Computed values

When BaSr2SnO (space group P4/mmm) is calculated with AM05, the formation enthalpy is -1.6 eV atom⁻¹.
When In2Ga3As3Sb2 (space group Imm2) is calculated with PET-OMat-S+D3(BJ) (machine-learned potential), the formation enthalpy is -0.1 eV atom⁻¹.
When Lu6Al2N (space group Fm-3m, #225) is calculated with PET-OMAD-S (machine-learned potential), the formation enthalpy is -0.6 eV atom⁻¹.
When Sr2La6LiMg3 (space group I4mm, #107) is calculated with PBEsol, the formation enthalpy is 0.0 eV atom⁻¹.
When FeNi5 (space group P4/mmm) is calculated with PBEsol, the formation enthalpy is 0.0 eV atom⁻¹.
We ran MACE-MPA-0 (machine-learned potential) on Zr4CuAs (space group P4/mcc, #124) and found that its formation enthalpy is -0.5 eV atom⁻¹.
When Sr2NbN3 (space group C2/c, #15) is calculated with rev-vdW-DF2 (remark: doubtful: it includes the strain energy of another functional's geometry), the formation enthalpy is -1.2 eV atom⁻¹.
We ran r2SCAN on TaMnFe2Co4As4 (space group Pm, #6) and found that its formation enthalpy is -0.2 eV atom⁻¹.
We ran PBEsol on Fe3Co2Ni2 (space group R3m) and found that its formation enthalpy is 0.1 eV atom⁻¹.
We ran r2SCAN on Cs2LiAgBr2Cl2 (space group Pmm2, #25) and found that its formation enthalpy is -1.7 eV atom⁻¹.
We ran HSE06 on Ba2Ag5BiS6 (space group C2/m) (remark: doubtful: it includes the strain energy of another functional's geometry) and found that its formation enthalpy is -0.8 eV atom⁻¹.
We ran SevenNet-0 (machine-learned potential) on TaNb3O8F4 (space group Pmm2) and found that its formation enthalpy is -2.8 eV atom⁻¹.
When AuSnAs (space group C2, #5) is calculated with HSE06 (remark: doubtful: it includes the strain energy of another functional's geometry), the formation enthalpy is -0.1 eV atom⁻¹.
When V3WCo4Ge4 (space group Pm) is calculated with r2SCAN, the formation enthalpy is -0.2 eV atom⁻¹.
We ran AM05 on Sc3RuPd2 (space group P4/mmm, #123) (remark: doubtful: it includes the strain energy of another functional's geometry) and found that its formation enthalpy is -0.8 eV atom⁻¹.
We ran r2SCAN on Sc4Cu3Ag3 (space group Amm2, #38) and found that its formation enthalpy is -0.2 eV atom⁻¹.
When Ta5Ge (space group Cmmm, #65) is calculated with LDA (remark: doubtful: it includes the strain energy of another functional's geometry), the formation enthalpy is -0.1 eV atom⁻¹.
We ran AM05 on Ga2Al2B3As7 (space group I-4m2, #119) (remark: doubtful: it includes the strain energy of another functional's geometry) and found that its formation enthalpy is 0.0 eV atom⁻¹.
When ScTi3Ni8 (space group R3m) is calculated with SOGGA (remark: doubtful: it includes the strain energy of another functional's geometry), the formation enthalpy is -0.4 eV atom⁻¹.
We ran r2SCAN on La3Cu4Al3In (space group R3m) (remark: doubtful: it includes the strain energy of another functional's geometry) and found that its formation enthalpy is -0.4 eV atom⁻¹.
We ran PBEsol on Zn2TaN3 (space group C2/m, #12) and found that its formation enthalpy is -0.4 eV atom⁻¹.
When LaYPt4Ni6 (space group Immm, #71) is calculated with PET-OMat-S (machine-learned potential), the formation enthalpy is -0.5 eV atom⁻¹.
When BaAlGa3O7 (space group P63) is calculated with PBEsol, the formation enthalpy is -2.4 eV atom⁻¹.
We ran PBEsol on Cu4Mg2SiGeSe4S4 (space group Amm2, #38) and found that its formation enthalpy is -0.6 eV atom⁻¹.